Calculated properties

- bare Si(100), with buckled dimers (p(2×2)), S atom (in FS; bonded to F, and to Si of the surface) of reacted SF4 (split into FS (on Si) and 3 × F (on Si)), coverage 0.85 per nm²: PBEsol ΔSCF on r2SCAN+rVV10 geometries (remark: not checked against measurements; other products may be lower; less sure, as electrons probably drifted into a level that the hole pulls down) core-level S 2p3/2 binding-energy shift (relative to S bonded to 4 F in gaseous SF4) -9.03 eV
- clean (101̄0) surface of GaN, S atom (in SH; bonded to H, and to Ga of the surface) of reacted H2S (split into SH (on Ga) and H (on N)), 1.01 nm⁻² coverage: r2SCAN ΔSCF on r2SCAN+rVV10 geometries (remark: not checked against measurements; other products may be lower) core-level S 2p3/2 binding-energy shift (relative to S bonded to 2 H in gaseous H2S) -3.22 eV, initial-state part of the S 2p3/2 shift (relative to S bonded to 2 H in gaseous H2S) -0.75 eV, final-state (screening) part of the S 2p3/2 shift (relative to S bonded to 2 H in gaseous H2S) -2.47 eV
- clean (110) surface of NiAl, S atom (bonded to 2 C, and to Ni of the surface) of intact adsorbed thiophene, 1.08 nm⁻² coverage: r2SCAN ΔSCF on r2SCAN+rVV10 geometries (remark: not checked against measurements) core-level S 2p3/2 binding-energy shift (relative to S bonded to 2 C in gaseous thiophene, after adding the adsorbate-free surface's work function) -1.90 eV, initial-state part of the S 2p3/2 shift (relative to S bonded to 2 C in gaseous thiophene, after adding the adsorbate-free surface's work function) 1.13 eV, final-state (screening) part of the S 2p3/2 shift (relative to S bonded to 2 C in gaseous thiophene, after adding the adsorbate-free surface's work function) -3.03 eV
- O(2×2)/Ru(0001) surface with hcp-site O at 1/4 ML coverage, S atom (bonded to C, and to 2 Ru of the surface) of intact adsorbed COS, 0.99 nm⁻² coverage: r2SCAN ΔSCF on r2SCAN+rVV10 geometries (remark: not checked against measurements; partly dissociated, with a bond stretched by over 18%; at best metastable, as a reacted form is lower) core-level S 2p3/2 binding-energy shift (relative to S bonded to C in gaseous COS, after adding the adsorbate-free surface's work function) -3.49 eV, initial-state part of the S 2p3/2 shift (relative to S bonded to C in gaseous COS, after adding the adsorbate-free surface's work function) 0.78 eV, final-state (screening) part of the S 2p3/2 shift (relative to S bonded to C in gaseous COS, after adding the adsorbate-free surface's work function) -4.27 eV
- α-cristobalite SiO₂(101) slab with single (Q3) silanols at a coverage of 4.9 nm⁻², S atom (in a molecule with no bond to the surface; bonded to H and C; accepting an H bond from O) of intact adsorbed BuSH, 0.61 nm⁻² coverage: r2SCAN ΔSCF on r2SCAN+rVV10 geometries (remark: not checked against measurements) core-level S 2p3/2 binding-energy shift (relative to S bonded to H and C in gaseous BuSH) -0.03 eV, initial-state part of the S 2p3/2 shift (relative to S bonded to H and C in gaseous BuSH) 0.92 eV, final-state (screening) part of the S 2p3/2 shift (relative to S bonded to H and C in gaseous BuSH) -0.95 eV
- OH-terminated amorphous Al₂O₃ (7.2 OH nm⁻²), S atom (in CH3O3S; bonded to 3 O and C) of reacted MeSO3H (split into CH3O3S (on Al) and H (on O)), 0.90 nm⁻² coverage: r2SCAN ΔSCF on r2SCAN+rVV10 geometries (remark: not checked against measurements; one small patch, and a learned potential made the glass; the surface is metastable, as it has a lower form; other products may be lower) core-level S 2p3/2 binding-energy shift (relative to S bonded to 3 O and C in gaseous MeSO3H) -0.88 eV, initial-state part of the S 2p3/2 shift (relative to S bonded to 3 O and C in gaseous MeSO3H) 0.16 eV, final-state (screening) part of the S 2p3/2 shift (relative to S bonded to 3 O and C in gaseous MeSO3H) -1.04 eV
- bare Cu(111), S atom (bonded to 3 Cu of the surface) of adsorbed atomic S, coverage 1.14 per nm²: RPBE ΔSCF on r2SCAN+rVV10 geometries (remark: not checked against measurements) core-level S 2p3/2 binding-energy shift (relative to S bonded to 2 H in gaseous H2S, after adding the adsorbate-free surface's work function) -4.80 eV
- Ir(111), with a quarter layer of O in fcc hollows (2×2), S atom (bonded to C, and to Ir of the surface) of intact adsorbed COS, coverage 0.98 per nm²: PBEsol ΔSCF on r2SCAN+rVV10 geometries (remark: not checked against measurements; at best metastable, as a reacted form is lower) core-level S 2p3/2 binding-energy shift (relative to S bonded to C in gaseous COS, after adding the adsorbate-free surface's work function) -3.59 eV